DFT results

Compound	Space group	Case	Functional	Result
Y3Si5N9O	Pbcm, #57	-	optB88-vdW	calculated E_g^dir 3.061 eV
strontium titanium oxide SrTi3O7	P2_1/m, #11	under uniaxial strain of +2% in the [100] direction, other dimensions fixed	DFT (PBEsol)	calculated E_g^dir 2.770 eV
cesium thallium aluminum chloride Cs2TlAlCl6	Fm-3m, #225	under biaxial strain of +1.5% in the (111) plane	TASK	calculated E_g^dir 6.051 eV
Cd5Be3S7Te	Cm, #8	-	HSE06 hybrid DFT	calculated E_g^dir 2.360 eV; median of the energy distribution of optical transitions 7.059 eV
potassium sodium strontium chloride KNaSr2Cl6	R3, #146	uniaxial strain ∥ [11-20]: +1.5%	r2SCAN meta-GGA	calculated E_g^dir 5.995 eV
MgLa2SiO6	R-3, #148	-	sX-LDA	calculated E_g^dir 5.436 eV
barium gallium oxide Ba3Ga2O6	I4/mmm, #139	-	SCAN	calculated E_g^dir 1.856 eV
C6H4ClN3	P-1, #2	-	r²SCAN+rVV10	calculated E_g^dir 2.987 eV